Computed values

1. SiH3N(CH3)2_ad → N(CH3)2_ad + SiH3_ad on Br-precovered NbSi2(10-12) (Si-term., 6.5 Br_ad/nm²), 1.53 nm² surface supercell: rev-vdW-DF2 (remark: this method missed its lab check on clean surfaces' barriers; the surface itself rearranges; it binds differently on the clean surface) energy of the transition state less that on the clean surface, both relative to the gas 2.77 eV
2. BH3* → BH2* + H* step on ruthenium(10-15) carrying 2.4 preadsorbed N,N'-dimethylacetamidinate (Me-amd) ligands per nm², 1.69 nm² cell, Me-amd: N,N'-dimethylacetamidinate: rev-vdW-DF2 (remark: this method missed its lab check on clean surfaces' barriers; the clean surface's cell may differ in width) energy of the transition state less that on the clean surface, both relative to the gas 0.25 eV
3. the reaction CH3CH2OH* → CH3CHOH* + H* on Ir(111) precovered with 2.9 CH2CHCH2 per nm², 1.03 nm² cell: RPBE//rev-vdW-DF2 (remark: it binds differently on the clean surface) energy of the transition state less that on the clean surface, both relative to the gas 1.08 eV
4. dissociation of adsorbed Mo(PF3)6 to adsorbed Mo(PF3)5 and PF3 on the Mo(110) surface with CO preadsorbed at a coverage of 8.0 nm⁻², 1.75 nm² surface supercell: RPBE//rev-vdW-DF2 (remark: the clean surface's value is doubtful) energy of the transition state less that on the clean surface, both relative to the gas -0.64 eV
5. the reaction SiH2I2* → SiH2I* + I* on Si-terminated tetragonal WSi2(112) precovered with 6.4 Br per nm², 1.24 nm² cell: r2SCAN+rVV10//rev-vdW-DF2 (remark: the same calculation in rev-vdW-DF2 missed its lab check on clean surfaces' barriers; the layer has a lower arrangement that the search missed; the surface itself rearranges; the layer rearranges into a higher form than its reference, and a lower one may exist; it binds differently on the clean surface) energy of the transition state less that on the clean surface, both relative to the gas 1.96 eV
6. the reaction Mo(N(CH3)2)4* → Mo(CH3NCH2)(N(CH3)2)3* + H* on Si-terminated tetragonal MoSi2(112) precovered with 19.4 Mo per nm², 1.65 nm² cell: optB88-vdW//rev-vdW-DF2 (remark: the same calculation in rev-vdW-DF2 missed its lab check on clean surfaces' barriers; the clean surface was searched harder than the layer; the clean surface's value is doubtful) energy of the transition state less that on the clean surface, both relative to the gas -2.84 eV
7. the reaction Cu(P(CH3)3)(acac)* → Cu(CH3C(O)CHC(CH2)O)(P(CH3)3)* + H* on Al-terminated θ-CuAl2(001) precovered with 16.4 H per nm², 1.83 nm² cell, acac: acetylacetonate: RPBE//rev-vdW-DF2 (remark: the surface itself rearranges; the layer rearranges into a higher form than its reference, and a lower one may exist; may include a further rebuilding of the surface; a lower path, on which other bonds change too, may exist; the clean surface was searched harder than the layer) energy of the transition state less that on the clean surface, both relative to the gas 2.76 eV
8. splitting of surface-bound SiH3N(CH3)2 into adsorbed SiH2N(CH3)2 and one hydrogen adatom on the silicon-terminated (110) face of Mo3Si precovered with 14.8 fluorine atoms per square nanometer, 1.35 nm² surface supercell: optB88-vdW//rev-vdW-DF2 (remark: the same calculation in rev-vdW-DF2 missed its lab check on clean surfaces' barriers; the surface itself rearranges; counts from the reactant's rearranged layer; the top may be too high, as its layer is in a higher form than the reactant's; may include a further rebuilding of the surface; the saddle is mainly another motion than the bond's breaking; it binds differently on the clean surface) energy of the transition state less that on the clean surface, both relative to the gas 2.20 eV